Computed values

crystal, space group, theory, result
K2CuCr2O8·2H2O, P-1, HSE06, "computed smallest direct band-gap energy E_g,dir 3.81 eV"
monoclinic CrSb2S4Br, "C2/m, no. 12", HSE06, "computed smallest direct band-gap energy E_g,dir 1.66 eV; computed band gap with SOC 1.64 eV"
monoclinic Sr3W2O9, "C2/c, no. 15", GW (G0W0 from r2SCAN), "computed smallest direct band-gap energy E_g,dir 4.78 eV; quasiparticle renormalization factor Z at the VBM 0.75; quasiparticle renormalization factor Z at the CBM 0.80; computed band gap with SOC 4.70 eV; computed SOC-corrected minimum direct gap 4.70 eV"
orthorhombic CaNiMoO(PO4)2, "Pnma, no. 62", HSE06, "computed smallest direct band-gap energy E_g,dir 2.10 eV"
triclinic C14H40N6O16, "P-1, no. 2", HSE06, "computed smallest direct band-gap energy E_g,dir 5.19 eV; computed band gap with SOC 5.17 eV"
Na2Cd(SeO4)2·2H2O, P21/c, HSE06, "computed smallest direct band-gap energy E_g,dir 5.24 eV; computed band gap with SOC 5.14 eV"
monoclinic Na5TlS4, "P21/m, no. 11", HSE06, "computed smallest direct band-gap energy E_g,dir 2.34 eV; computed band gap with SOC 2.34 eV; computed SOC-corrected minimum direct gap 2.34 eV"
triclinic C17H18N2O, "P-1, no. 2", HSE06, "computed smallest direct band-gap energy E_g,dir 3.56 eV; computed band gap with SOC 3.56 eV"
Cd2NiF6, P42/mnm, HSE06, "computed smallest direct band-gap energy E_g,dir 4.55 eV"
C12H12Br2CdN2, C2/c, HSE06, "computed smallest direct band-gap energy E_g,dir 3.46 eV; computed band gap with SOC 3.42 eV"
MgCr3(SO4)6, P1, HSE06, "computed smallest direct band-gap energy E_g,dir 1.09 eV"
monoclinic MgZn(TeO3)2, "C2/c, no. 15", HSE06, "computed smallest direct band-gap energy E_g,dir 4.05 eV; computed band gap with SOC 4.03 eV; computed SOC-corrected minimum direct gap 4.03 eV"
monoclinic SrTaON2, "C2/m, no. 12", HSE06, "computed smallest direct band-gap energy E_g,dir 3.13 eV; computed band gap with SOC 2.97 eV; computed SOC-corrected minimum direct gap 3.13 eV"
tetragonal Rb2VBr2Cl4, "I4/mmm, no. 139", HSE06, "computed smallest direct band-gap energy E_g,dir 1.99 eV"
trigonal Bi3TeCl7, "P3m1, no. 156", HSE06, "computed smallest direct band-gap energy E_g,dir 3.44 eV; computed band gap with SOC 2.08 eV; computed SOC-corrected minimum direct gap 2.50 eV"
monoclinic FeHCl4, "P21/m, no. 11", HSE06, "computed smallest direct band-gap energy E_g,dir 3.29 eV"